| formula | symmetry | case | method | volume [Å³ per atom] |
|---|---|---|---|---|
| Ga₃Pd₄La₂Si | P4̄m2, #115 | - | MS-PBEl | 19.2 |
| TaTi₂C | P6₃/mmc, #194 | - | PBEsol | 13.9 |
| Al₄Ni₂PtIr | R3̄m, #166 | - | AM05 | 12.9 |
| Ti₃HfO₈ | Cm, #8 | +2% biaxial strain in the (001) plane | PET-OMat-S (machine-learned potential) | 12.6 |